According to r²SCAN with HSE06 band edges, interstitial O in RbSmO2 in R-3m (in the growth that favours it most) has an E$_{form}$ (E$_F$ at midgap) of 1.70 eV.
At the r²SCAN with HSE06 band edges level, a Zr substitutional on Er in NaErO$_2$ in C2/c (Wyckoff 4e, fractional coordinates (0, 0.31, 0.25), defect formation energy minimized over allowed chemical potentials) (remark: further charges may be stable) shows an E$_{form}$ (E$_F$ at midgap) of -0.92 eV.
According to r²SCAN+rVV10 with HSE06 band edges, Mg on Dy's site in DyAl3Cl12 in P3112 (in the growth that favours it most) has an E$_{form}$ (E$_F$ at midgap) of 0.33 eV.
At the r²SCAN+rVV10 with HSE06 band edges level, a N substitutional on S in RbPaS$_3$ in Pm$\bar{3}$m (under the most favorable growth conditions for the defect) shows an E$_{form}$ (E$_F$ at midgap) of 1.58 eV.
According to r²SCAN with HSE06 band edges, a N substitutional on Se in Cu$_2$SiSeS$_2$ in Imm2 (under the most favorable growth conditions for the defect) has an E$_{form}$ (E$_F$ at midgap) of 2.11 eV.
At the r²SCAN with HSE06 band edges level, an Al substitutional on Mg in MgSiAsP in I2$_1$2$_1$2$_1$ (under the most favorable growth conditions for the defect) shows an E$_{form}$ (E$_F$ at midgap) of 0.33 eV.
According to r²SCAN with HSE06 band edges, interstitial O in Hf$_3$GeO$_8$ in P$\bar{4}$3m (under the most favorable growth conditions for the defect) (remark: further charges may be stable) has an E$_{form}$ (E$_F$ at midgap) of 2.66 eV.
According to r²SCAN+rVV10 with HSE06 band edges, O on Sb's site in Sr3AlSb3 in Cmce (site 8f at 0 0.21 0.39, in the growth that favours it most) has an E$_{form}$ (E$_F$ at midgap) of 1.91 eV.
At the r²SCAN+rVV10 with HSE06 band edges level, a Rb monovacancy in Rb$_2$Pd$_3$Se$_4$ in Fddd (under the most favorable growth conditions for the defect) shows an E$_{form}$ (E$_F$ at midgap) of 0.30 eV.
According to r²SCAN with HSE06 band edges, a Li substitutional on Zn in Ca$_2$ZnO$_3$ in Cmc2$_1$ (under the most favorable growth conditions for the defect) has an E$_{form}$ (E$_F$ at midgap) of 0.40 eV.
At the r²SCAN+rVV10 with HSE06 band edges level, an In-on-Ag antisite in silver indium telluride (AgInTe$_2$) in I$\bar{4}$2d (under the most favorable growth conditions for the defect) (remark: further charges may be stable) shows an E$_{form}$ (E$_F$ at midgap) of 0.61 eV.
According to r²SCAN with HSE06 band edges, a Si monovacancy in BaSi$_7$P$_{10}$ in P1 (at (0.49, 0.64, 0.52) on Wyckoff site 1a, growth optimized to form this defect) (remark: further charges may be stable) has an E$_{form}$ (E$_F$ at midgap) of 1.48 eV.
At the r²SCAN with HSE06 band edges level, an O monovacancy in alpha-Ga$_4$GeO$_8$ (Wyckoff 4i, x = 0.35, y = 0, z = 0.54, growth conditions giving the defect its lowest formation energy) shows an E$_{form}$ (E$_F$ at midgap) of 0.36 eV.
According to r²SCAN with HSE06 band edges, Co in an interstitial position in tungsten trioxide (WO$_3$) in P2$_1$/c (under the most favorable growth conditions for the defect) (remark: further charges may be stable) has an E$_{form}$ (E$_F$ at midgap) of -1.66 eV.
At the r²SCAN with HSE06 band edges level, Ni on V's site in BiVO4 in Pbcn (in the growth that favours it most) (remark: further charges may be stable) shows an E$_{form}$ (E$_F$ at midgap) of 1.67 eV.
At the r²SCAN with HSE06 band edges level, a F substitutional on S in ZnGa$_4$As$_4$S in R3m (under the most favorable growth conditions for the defect) (remark: further charges may be stable) shows an E$_{form}$ (E$_F$ at midgap) of 1.26 eV.
At the r²SCAN+rVV10 with HSE06 band edges level, a Se monovacancy in ordered W$_{0.5}$Mo$_{0.5}$Se$_2$ in P$\bar{6}$m2 (2g (0, 0, 0.37), in the defect's most favourable growth limit) shows an E$_{form}$ (E$_F$ at midgap) of 2.16 eV.
At the r²SCAN with HSE06 band edges level, F on O's site in kyanite (Al2SiO5) in P-1 (site 2i at 0.32 0.12 0.32, in the growth that favours it most) (remark: further charges may be stable) shows an E$_{form}$ (E$_F$ at midgap) of 0.66 eV.
According to r²SCAN+rVV10 with HSE06 band edges, Re on W's site in WMoS4 in Cmm2 (in the growth that favours it most) (remark: further charges may be stable) has an E$_{form}$ (E$_F$ at midgap) of 0.70 eV.
At the r²SCAN with HSE06 band edges level, a F substitutional on O in α-PbO2-type germanium dioxide (under the most favorable growth conditions for the defect) shows an E$_{form}$ (E$_F$ at midgap) of -0.56 eV.
According to r²SCAN with HSE06 band edges, a N substitutional on S in Cu$_2$In$_2$SeS$_3$ in C2 (2b lattice site, (x, y, z) = (0, 0.21, 0.5), growth limit where this defect forms most easily) has an E$_{form}$ (E$_F$ at midgap) of 2.67 eV.
At the r²SCAN with HSE06 band edges level, a N substitutional on Bi in Zr$_2$Pt$_2$GaBi in I$\bar{4}$2d (under the most favorable growth conditions for the defect) shows an E$_{form}$ (E$_F$ at midgap) of 5.58 eV.
At the r²SCAN+rVV10 with HSE06 band edges level, a Sr monovacancy in Sr$_2$ZnP$_2$ in Ibam (under the most favorable growth conditions for the defect) shows an E$_{form}$ (E$_F$ at midgap) of 1.37 eV.
According to r²SCAN with HSE06 band edges, a N substitutional on As in CaGa$_2$As$_2$ in R$\bar{3}$m (under the most favorable growth conditions for the defect) (remark: further charges may be stable) has an E$_{form}$ (E$_F$ at midgap) of 1.66 eV.
At the r²SCAN with HSE06 band edges level, Ce vacancy in CeSiO4 in I41/amd (in the growth that favours it most) shows an E$_{form}$ (E$_F$ at midgap) of 8.23 eV.
According to r²SCAN with HSE06 band edges, interstitial vanadium in tetragonal lanthanum vanadate in I4$_1$/amd (under the most favorable growth conditions for the defect) has an E$_{form}$ (E$_F$ at midgap) of -0.82 eV.
At the r²SCAN with HSE06 band edges level, a Sc substitutional on Mg in cubic magnesium germanide (under the most favorable growth conditions for the defect) shows an E$_{form}$ (E$_F$ at midgap) of 0.28 eV.
According to r²SCAN+rVV10 with HSE06 band edges, interstitial Rb in RbYS2 in R-3m (in the growth that favours it most) has an E$_{form}$ (E$_F$ at midgap) of 1.56 eV.
According to r²SCAN+rVV10 with HSE06 band edges, a Br substitutional on Se in silicon diselenide (SiSe$_2$) in P2$_1$/c (Wyckoff 4e, fractional coordinates (0.28, 0.03, 0.62), defect formation energy minimized over allowed chemical potentials) has an E$_{form}$ (E$_F$ at midgap) of 1.19 eV.
At the r²SCAN+rVV10 with HSE06 band edges level, a Si substitutional on Mo in 2H-molybdenum disulfide in P6$_3$/mmc (under the most favorable growth conditions for the defect) shows an E$_{form}$ (E$_F$ at midgap) of 3.26 eV.
At the r²SCAN with HSE06 band edges level, interstitial O in brannerite-type zinc metavanadate in C2/m (under the most favorable growth conditions for the defect) (remark: further charges may be stable) shows an E$_{form}$ (E$_F$ at midgap) of 2.47 eV.
At the r²SCAN with HSE06 band edges level, a Se substitutional on P in Zn$_7$P$_{10}$ in Fdd2 (16b lattice site, (x, y, z) = (0.08, 0.25, 0.21), growth limit where this defect forms most easily) (remark: further charges may be stable) shows an E$_{form}$ (E$_F$ at midgap) of 0.24 eV.